CoNi2Te2(110) slab [Ibam], film 10.3 angstroms in thickness | r2SCAN | E_vac − EF: 4.42 eV
CaCo2P2, (100) surface slab, slab thickness of about 8 Å, indexed in the ordered cell, Ca atoms nearest the surface replaced with Ba | HSE06 | E_vac − EF: 2.99 eV
La4Sc, (110) surface slab, t_film ≈ 8 Å, surface ∥ parent {100}_cubic, outermost La → Gd | HISS | E_vac − EF: 3.23 eV
Y2PtGa2, (010) surface slab, slab thickness of about 8 Å, indexed in the ordered cell, Ga atoms nearest the surface replaced with Al | HISS (remark: doubtful: this k-mesh is coarse for a metal) | E_vac − EF: 3.90 eV
Ni3InAl2, (110) surface slab, slab thickness of about 8 Å, indexed in the ordered cell, Al atoms nearest the surface replaced with Ga | r²SCAN-L | E_vac − EF: 4.58 eV
CoCuSn4(11-20) slab [R-3m], film 6.6 angstroms in thickness | PBEsol | E_vac − EF: 4.44 eV
AuPd2InSn2 [P-3m1], (11-20) surface, 9.1 Å film | r2SCAN | E_vac − EF: 4.63 eV
LaRhPdSi2 [I-4m2], (100) surface, 4.1 Å film | HSE06 | E_vac − EF: 3.77 eV
YInBi2(110) slab [P4/mmm], film 5.9 angstroms in thickness | HSE06 (remark: doubtful) | E_vac − EF: 4.08 eV
Hf2Ta2S3Se5 [Pm], two-dimensional structure, N = 2 layers | rMS-RPBEl (remark: doubtful) | E_vac − EF: 5.07 eV
YHfP2, (11-20) surface slab, slab thickness of about 8 Å, indexed in the ordered cell, Y atoms nearest the surface replaced with Er | PBEsol | E_vac − EF: 3.73 eV
SrZnGa2Sn [Imm2], (100) surface, 6.7 Å film | HSE06 | E_vac − EF: 4.03 eV
CoSn4(101) slab [P4/nbm], film 8.3 angstroms in thickness | SOGGA | E_vac − EF: 4.28 eV
TaCo(110) slab [Cmcm], film 12.7 angstroms in thickness | PBEsol | E_vac − EF: 4.21 eV
SrMg2PtIn(100) slab [I4mm], film 10.9 angstroms in thickness | SOGGA | E_vac − EF: 3.25 eV
TaMoSe3Te [Cm], sheet, 2 layers | LDA | E_vac − EF: 5.47 eV
Sc2AlN3(100) slab [P21/m], film 16.0 angstroms in thickness | r²SCAN+D3(BJ) | E_vac − EF: 3.53 eV
NiAgZn4 [C2/m], (100) surface, 12.9 Å film | r2SCAN | E_vac − EF: 3.73 eV
Ti3Ni2Si4 [C2/m], (001) surface, 20.4 Å film | r²SCAN+rVV10 | E_vac − EF: 3.93 eV
Sr2Ga3 [Cmcm], (001) surface, 4.3 Å film | PBEsol | E_vac − EF: 2.72 eV
Pd2Te2SeS, two-dimensional structure | r²SCAN+D3(BJ) (remark: doubtful) | E_vac − EF: 6.12 eV
hcp Sn [P63/mmc], (0001) surface, 21.3 Å film | HSE06 | E_vac − EF: 3.94 eV; vs experiment: Sn (β (white), I41/amd): work function 4.42 eV (photoelectric)
Mn3Rh [Pm-3m], (111) surface, 10.3 Å film | HSE06 (remark: doubtful) | E_vac − EF: 4.83 eV
SrMn2C2(100) slab [I4/mmm], film 7.1 angstroms in thickness | PBEsol | E_vac − EF: 3.74 eV